Simulation summary

Crystal; Space group; Functional; ΔHf [eV atom⁻¹]; experimental value
Hf2In4Ga; P4/mbm, tetragonal; DFT-r2SCAN; -0.3; -
Y4BeBr5; C2/m, monoclinic; DFT-r2SCAN; -1.5; -
B2 TiBe; -; DFT-r2SCAN; -0.2; -
Li3TaO4 (lithium orthotantalate); P2/c, monoclinic; DFT-r2SCAN; -2.7; -
B1 calcium sulfide; -; DFT-r2SCAN; -2.5; formation enthalpy = -482 kJ/mol (cubic)
BaIn; P63/mmc, hexagonal; r²SCAN+rVV10; -0.4; -
ZnTa2O6 (zinc tantalate); Pbcn, orthorhombic; DFT-HSE06; -2.6; -
NiAs-type PtSn; -; DFT-r2SCAN; -0.6; formation enthalpy = -117 kJ/mol (NiAs type, 298 K)
Tm3HfN4; Cmmm; DFT-r2SCAN; -2.1; -
Sb2AsSe2; C2/m; DFT-r2SCAN; -0.2; -
Na2PbIn2O6; C2/m; DFT-r2SCAN; -1.6; -
NiRh3Zn4; P4/mmm, tetragonal; DFT-r2SCAN; -0.4; -